First-principles data

* clean Si(001)-(2×1) surface with a nearby P atom in the nearest equivalent top site without a bond to the reaction site, reaction GeH4(g) → GeH3* + H* (dissociative adsorption) at the two atoms of one dimer (bare Si and bare Si), 2.36 nm² supercell: r²SCAN+rVV10 (remark: not checked against measurements) adsorption energy before reaction (negative if bound) -0.40 eV, reaction energy (from the separated reactants to the product) -2.45 eV
* clean Ir(111) slab, etch step CH3F(g) → CH3 (on 1 Ir) + F (on 1 Ir) (CH3F breaking its C-F bond), 1.02 nm² supercell: rev-vdW-DF2//r²SCAN+rVV10 (remark: not checked against measurements) adsorption energy before reaction (negative if bound) -0.20 eV, reaction energy (from the separated reactants to the product) -0.54 eV
* (0001)-oriented β-Si3N4 covered by NH2 and NH species at respective areal densities of 6.0 and 6.0 per nm², etch step (*N)2(*NH)SiF + HF(g) → (*N)2SiF2···*NH2 (HF adding across the Si-N back bond (to *NH); biaxially strained by +4%), cell area 1.62 nm²: RPBE//r²SCAN+rVV10 (remark: not checked against measurements) adsorption energy before reaction (negative if bound) -0.48 eV, reaction energy (from the separated reactants to the product) 0.63 eV, reaction energy (from the separated reactants to the product, at the best site found) 0.47 eV
* Si(001)-(2×1):Cl, reaction Ge2H6(g) + Cl* → GeH3* + GeH3Cl(g) (exchange with a surface group; the two bonds swap partners) at a surface Ge atom next to Si, 2.36 nm² supercell: ωB97M-V//r²SCAN+rVV10 (remark: not checked against measurements) adsorption energy before reaction (negative if bound) -0.27 eV, reaction energy (from the separated reactants to the separated products) -0.37 eV, reaction energy (from the separated reactants to the adsorbed products, before desorption) -0.47 eV
* 4H-SiC(0001), with one OH on each top Si atom, reaction O-H* + MoO2Cl2 → O-MoO2Cl* + HCl (first ligand exchange), 0.98 nm² cell: HSE06-D3(BJ)//r²SCAN+rVV10 with a ωB97M-V cluster correction (remark: not checked against measurements; on the hexagonally stacked one of this polytype's two terraces) adsorption energy before reaction (negative if bound) -0.50 eV, reaction energy (from the separated reactants to the separated products) -0.55 eV, reaction energy (from the separated reactants to the adsorbed products, before desorption) -0.87 eV, desorption energy of the gaseous product 0.32 eV
* amorphous SiO2 with 1.4 free OH per nm², ligand transfer O* + Hacac → O-H* + acac*, which hands acac to a top Si atom (originally bonded to 4 O), 1.45 nm² cell: ωB97M-V//r²SCAN+rVV10 (remark: not checked against measurements; one patch of a glass that a learned potential made; the site is in a strained three-membered ring; the surface is metastable, as it has a lower form) adsorption energy before reaction (negative if bound) -1.70 eV, reaction energy (from the separated reactants to the product) -1.25 eV, reaction energy (from the separated reactants to the product, in the surface's lowest form found) -1.59 eV
* OH-terminated β-Ga2O3(010) with 5.8 terminal OH/nm² plus 5.8 bridging OH/nm², reaction O-H* + InEt3 → O-InEt2* + C2H6 (first ligand exchange), 1.37 nm² supercell: ωB97M-V//r²SCAN+rVV10 (remark: not checked against measurements) adsorption energy before reaction (negative if bound) -1.34 eV, reaction energy (from the separated reactants to the separated products) -2.31 eV, reaction energy (from the separated reactants to the separated products, at the best site found) -2.56 eV, reaction energy (from the separated reactants to the adsorbed products, before desorption) -2.43 eV, desorption energy of the gaseous product 0.12 eV
* Si(111), with one H on each top Si atom, etch step (*Si)3Si• + CF4(g) → (*Si)3SiF + CF3(g) (the dangling bond taking F from CF4), 1.15 nm² cell: rev-vdW-DF2//r²SCAN+rVV10 (remark: not checked against measurements) adsorption energy before reaction (negative if bound) -0.13 eV, reaction energy (from the separated reactants to the separated products) -0.25 eV, reaction energy (from the separated reactants to the adsorbed products, before desorption) -0.42 eV, desorption energy of the gaseous product 0.17 eV